First-principles data

Ga8TeSe4S3 in No. 156, -0.8% biaxial strain in the (0001) plane by PET-OMAD-S+D3(BJ) (machine-learned potential) → volume 22 Å³/atom
ScAl4N5 in No. 44 by r2SCAN → volume 11 Å³/atom